Calculated properties

Task: estimate the r2SCAN on r2SCAN+rVV10 geometries result for 2H-phase MoSe2 (P63/mmc) with 6.25% substitution of Te for Se (dopant density 2.0×10²¹ cm⁻³) (bulk layered crystal, periodic array of neutral dopants, at the undoped r2SCAN+rVV10 lattice, no spin-orbit coupling) (remark: not checked against measurements).
Answer: ΔE of the lowest split CBM level (doped minus undoped) -0.041 eV, unfolding weight of the lowest-energy CBM sublevel 85 %, energy shift on doping of the second-lowest component of the split conduction band minimum 0.031 eV and Bloch spectral weight of the next-to-lowest level of the split CB edge 7 %

Task: estimate the TASK on r2SCAN+rVV10 geometries result for 2H-stacked MoTe2 (P63/mmc) in which nitrogen substitutes for 1.56% of the tellurium atoms (impurity density 4.1×10²⁰ cm⁻³) (bulk layered crystal, periodic array of neutral dopants, at the undoped r2SCAN+rVV10 lattice, no spin-orbit coupling) (remark: not checked against measurements; its carriers are neither clearly free nor bound).
Answer: doping-induced shift of the lowest sublevel of the split E_c (minority spin, ↓) 0.006 eV, weight of the conduction band minimum (CBM) state in its lowest split level, minority spin 20 %, energy shift on doping of the second-lowest component of the split conduction band minimum in the minority-spin channel 0.066 eV and spectral weight of the second-lowest minority-spin level derived from the conduction-band edge 64 %

Task: estimate the LAK on r2SCAN+rVV10 geometries result for 2H-stacked MoS2 (P63/mmc) in which rhenium substitutes for 2% of the molybdenum atoms (impurity density 3.7×10²⁰ cm⁻³) (bulk layered crystal, periodic array of neutral dopants, at the undoped r2SCAN+rVV10 lattice, no spin-orbit coupling) (remark: not checked against measurements; its carriers are neither clearly free nor bound; the conduction band edge is ill-defined).
Answer: lowest majority-spin CBM sublevel shift (doped minus undoped) -0.085 eV, fraction of the majority-spin conduction-band-edge spectral weight in the lowest of its split levels 23 %, ΔE on doping (2nd-lowest sublevel of the split CB edge, majority spin) -0.026 eV and majority-spin spectral weight of the second-lowest level of the split bottom of the conduction band 69 %

Task: estimate the HSE06 on r2SCAN+rVV10 geometries result for 2H-stacked WS2 (P63/mmc) in which antimony substitutes for 2.08% of the sulfur atoms (impurity density 7.7×10²⁰ cm⁻³) (bulk layered crystal, periodic array of neutral dopants, at the undoped r2SCAN+rVV10 lattice, no spin-orbit coupling) (remark: not checked against measurements).
Answer: ΔE of the lowest split CBM level (doped minus undoped) -0.006 eV, unfolding weight of the lowest-energy CBM sublevel 88 %, energy shift on doping of the second-lowest component of the split conduction band minimum 0.117 eV and Bloch spectral weight of the next-to-lowest level of the split CB edge 9 %

Task: estimate the HSE06 on r2SCAN geometries result for Ge (Fd-3m) with Ti on 0.781% of the Ge sites (3.4×10²⁰ cm⁻³) (periodic array of neutral dopants, at the undoped r2SCAN lattice, no spin-orbit coupling, conduction band edge taken at L) (remark: not checked against measurements).
Answer: ΔE of the lowest split CBM level (doped minus undoped) 0.015 eV, unfolding weight of the lowest-energy CBM sublevel 73 %, energy shift on doping of the second-lowest component of the split conduction band minimum 0.130 eV and Bloch spectral weight of the next-to-lowest level of the split CB edge 16 %

Q: What does LAK on r2SCAN geometries give for Si (Fd-3m) with S on 0.781% of the Si sites (3.9×10²⁰ cm⁻³) (periodic array of neutral dopants, at the undoped r2SCAN lattice, no spin-orbit coupling) (remark: not checked against measurements; its carriers are neither clearly free nor bound; the conduction band edge is ill-defined)?
A: The ΔE of the lowest split CBM level (doped minus undoped) is -0.219 eV, the unfolding weight of the lowest-energy CBM sublevel is 41 %, the energy shift on doping of the second-lowest component of the split conduction band minimum is 0.027 eV, the Bloch spectral weight of the next-to-lowest level of the split CB edge is 32 %, the shift ΔE of the third-lowest CBM-derived level upon doping is 0.188 eV and the spectral weight of the third-lowest level of the split bottom of the conduction band is 26 %.

Q: What does DFT-r2SCAN give for cubic BN (F-43m) with S on 1.56% of the N sites (1.3×10²¹ cm⁻³) (periodic array of neutral dopants, at the undoped r2SCAN lattice, no spin-orbit coupling) (remark: not checked against measurements)?
A: The ΔE of the lowest split CBM level (doped minus undoped) is -0.173 eV, the unfolding weight of the lowest-energy CBM sublevel is 33 %, the energy shift on doping of the second-lowest component of the split conduction band minimum is -0.127 eV and the Bloch spectral weight of the next-to-lowest level of the split CB edge is 66 %.

Task: estimate the TASK on r2SCAN geometries result for arsenic-doped R3m InGaZnO4 with a dopant concentration of 1.4×10²¹ cm⁻³ (11.1% of the zinc sites) (crystal with Ga and Zn in separate layers, periodic array of neutral dopants, at the undoped r2SCAN lattice, site symmetry 1, no spin-orbit coupling) (remark: not checked against measurements; another form is close in energy, and other methods may prefer it).
Answer: ΔE of the lowest split CBM level (doped minus undoped) -1.980 eV, unfolding weight of the lowest-energy CBM sublevel 12 %, energy shift on doping of the second-lowest component of the split conduction band minimum 0.132 eV and Bloch spectral weight of the next-to-lowest level of the split CB edge 84 %

Q: What does LAK on r2SCAN geometries give for InAs (F-43m) with Pb on 3.12% of the In sites (5.6×10²⁰ cm⁻³) (periodic array of neutral dopants, at the undoped r2SCAN+rVV10 lattice, no spin-orbit coupling) (remark: not checked against measurements; its carriers are neither clearly free nor bound; the conduction band edge is ill-defined)?
A: The lowest majority-spin CBM sublevel shift (doped minus undoped) is -0.300 eV, the fraction of the majority-spin conduction-band-edge spectral weight in the lowest of its split levels is 66 %, the ΔE on doping (2nd-lowest sublevel of the split CB edge, majority spin) is 0.346 eV and the majority-spin spectral weight of the second-lowest level of the split bottom of the conduction band is 31 %.

Q: What does DFT-r2SCAN give for niobium-doped c-SrTiO3 (Pm-3m) (Nb on 12.5% of Ti sites, 2.1×10²¹ Nb atoms per cm³) (periodic array of neutral dopants, at the undoped r2SCAN lattice, no spin-orbit coupling) (remark: not checked against measurements; forms that distort the whole host were lower)?
A: The ΔE of the lowest split CBM level (doped minus undoped) is -0.020 eV, the unfolding weight of the lowest-energy CBM sublevel is 88 %, the energy shift on doping of the second-lowest component of the split conduction band minimum is 0.222 eV and the Bloch spectral weight of the next-to-lowest level of the split CB edge is 12 %.

Task: estimate the HSE06 on r2SCAN geometries result for 4H-SiC (P63mc) with Tl on 1.56% of the C sites (7.6×10²⁰ cm⁻³) (periodic array of neutral dopants, site beside 4 Si (hexagonal), at the undoped r2SCAN lattice, site symmetry 3m, no spin-orbit coupling) (remark: not checked against measurements; another form is close in energy, and other methods may prefer it).
Answer: doping-induced shift of the lowest sublevel of the split E_c (minority spin, ↓) -0.140 eV, weight of the conduction band minimum (CBM) state in its lowest split level, minority spin 21 %, energy shift on doping of the second-lowest component of the split conduction band minimum in the minority-spin channel 0.063 eV and spectral weight of the second-lowest minority-spin level derived from the conduction-band edge 72 %

Task: estimate the DFT-r2SCAN result for nitrogen-doped InSb (F-43m) with a dopant concentration of 4.5×10²⁰ atoms/cm³ (3.12% of the antimony replaced) (periodic array of neutral dopants, at the undoped r2SCAN+rVV10 lattice, no spin-orbit coupling) (remark: not checked against measurements; the doped cell's gap is inverted; the doped cell is a semimetal).
Answer: ΔE of the lowest split CBM level (doped minus undoped) -0.550 eV, unfolding weight of the lowest-energy CBM sublevel 61 %, energy shift on doping of the second-lowest component of the split conduction band minimum 0.485 eV and Bloch spectral weight of the next-to-lowest level of the split CB edge 28 %

Q: What does LAK on r2SCAN geometries give for cubic SiC (3C, F-43m) with 3.12% of the carbon atoms replaced by beryllium (1.5×10²¹ cm⁻³) (periodic array of neutral dopants, at the undoped r2SCAN lattice, site symmetry -42m, no spin-orbit coupling) (remark: not checked against measurements; another form is close in energy, and other methods may prefer it)?
A: The doping-induced shift of the lowest sublevel of the split E_c (minority spin, ↓) is 0.064 eV, the weight of the conduction band minimum (CBM) state in its lowest split level, minority spin is 33 %, the energy shift on doping of the second-lowest component of the split conduction band minimum in the minority-spin channel is 0.135 eV and the spectral weight of the second-lowest minority-spin level derived from the conduction-band edge is 64 %.

Task: estimate the DFT-r2SCAN result for 4H-SiC (P63mc) with Ti on 6.25% of the Si sites (3.0×10²¹ cm⁻³) (periodic array of neutral dopants, site beside 4 C (quasi-cubic), at the undoped r2SCAN lattice, site symmetry 3m, no spin-orbit coupling) (remark: not checked against measurements; another form is close in energy, and other methods may prefer it).
Answer: ΔE of the lowest split CBM level (doped minus undoped) -0.141 eV, unfolding weight of the lowest-energy CBM sublevel 27 %, energy shift on doping of the second-lowest component of the split conduction band minimum -0.085 eV, Bloch spectral weight of the next-to-lowest level of the split CB edge 23 %, shift ΔE of the third-lowest CBM-derived level upon doping -0.041 eV and spectral weight of the third-lowest level of the split bottom of the conduction band 22 %

Task: estimate the r2SCAN on r2SCAN+rVV10 geometries result for 2H-stacked WS2 (P63/mmc) in which hafnium substitutes for 4.17% of the tungsten atoms (impurity density 7.7×10²⁰ cm⁻³) (bulk layered crystal, periodic array of neutral dopants, at the undoped r2SCAN+rVV10 lattice, no spin-orbit coupling) (remark: not checked against measurements; its carriers just fill a band of the ordered array, and might be free in a random alloy).
Answer: ΔE of the lowest split CBM level (doped minus undoped) -0.024 eV, unfolding weight of the lowest-energy CBM sublevel 22 %, energy shift on doping of the second-lowest component of the split conduction band minimum 0.033 eV, Bloch spectral weight of the next-to-lowest level of the split CB edge 34 %, shift ΔE of the third-lowest CBM-derived level upon doping 0.102 eV and spectral weight of the third-lowest level of the split bottom of the conduction band 38 %

Q: What does LAK on r2SCAN geometries give for heavily Mg-doped GaAlAs2 (P-4m2) with 3.12% substitution on the Ga sublattice (3.4×10²⁰ cm⁻³) (ordered alloy, periodic array of neutral dopants, at the undoped r2SCAN lattice, no spin-orbit coupling) (remark: not checked against measurements)?
A: The ΔE of the lowest split CBM level (doped minus undoped) is 0.018 eV, the unfolding weight of the lowest-energy CBM sublevel is 50 %, the energy shift on doping of the second-lowest component of the split conduction band minimum is 0.060 eV and the Bloch spectral weight of the next-to-lowest level of the split CB edge is 41 %.